First-principles data

Task: estimate the PBEsol result for Ru_Pt in Pt₂Al₃ intermetallic (P3̄m1) (1 out of 18).
Answer: substitution energy 1.29 eV